Compound	Space group	Theory	ΔEf [eV per atom]	measured
trigonal RbKTeSe	#156	DFT-PBEsol	-0.84	-
tetragonal CdSiP2 (cadmium silicon phosphide)	#122	PET-OMat-S (machine-learned potential)	-0.22	formation enthalpy -108.8 kJ/mol
monoclinic ScZnAgSe3	#8	DFT (LDA)	-0.83	-
tetragonal Pt3PdHf2	#99	DFT-PBEsol	-0.98	-